Computed values

## Mo4 V1 (C2/m), (001) facet, 5.3 Å film
r2SCAN+SOC results
density of states within about 0.2 eV of the Fermi level: 0.884 states/eV per atom

## Fe1 La1 Sn3 (I4mm)
r2SCAN results
density of states within about 0.2 eV of the Fermi level: 0.517 states/eV per atom

## Hf2 N3 Nb1 Zr1 (R3m), (11-20) facet, 7.9 Å film
r2SCAN+rVV10+SOC results
density of states within about 0.2 eV of the Fermi level: 0.516 states/eV per atom

## orthorhombic LaTiO$_{3}$, (100) facet, 11.2 Å film
PBEsol results
density of states within about 0.2 eV of the Fermi level: 0.470 states/eV per atom

## Sr3Ga4 (Immm), (100) surface, 10.7 Å film
r2SCAN results
density of states within about 0.2 eV of the Fermi level: 0.699 states/eV per atom

## Co2 Ni1 Ta1 (I-4m2)
OFR2 results
density of states within about 0.2 eV of the Fermi level: 0.586 states/eV per atom
mean Fermi velocity: 3.108 10⁵ m/s
spin polarisation near the Fermi level: -35.12 %
largest spin moment on one atom: 1.051 μB

## Ru3 Sc2 Si3 Ti1 (Amm2)
r2SCAN+rVV10 results
density of states within about 0.2 eV of the Fermi level: 0.328 states/eV per atom

## Ga2 La1 Si2 (P-3m1), (11-20) facet, 12.8 Å film
r2SCAN results
density of states within about 0.2 eV of the Fermi level: 0.470 states/eV per atom

## Hf2 Ir2 La1 (I4/mmm), (100) facet, 4.5 Å film
r2SCAN results
density of states within about 0.2 eV of the Fermi level: 1.037 states/eV per atom

## YbZnPb (P63mc), (10-10) surface, 12.2 Å film
LDA results
remark: doubtful
density of states within about 0.2 eV of the Fermi level: 0.438 states/eV per atom

## B1 Pd1 Pt2 (Cmcm)
r2SCAN results
density of states within about 0.2 eV of the Fermi level: 0.438 states/eV per atom

## Al2 Pt1 Si1 Sr1 (I4mm), (100) facet, 12.6 Å film
HSE06 results
density of states within about 0.2 eV of the Fermi level: 0.296 states/eV per atom